DFT results

According to r²SCAN, Al on Mg's site next to B on Mg's site in MgO in Fm-3m (charge +1, Cs symmetry) has an average distance between the defect B atom and 3 neighboring O atoms of 1.546 angstrom, an average distance between the defect Al atom and 4 neighboring O atoms of 1.943 angstrom and a total spin moment m_spin of 1 Bohr magnetons.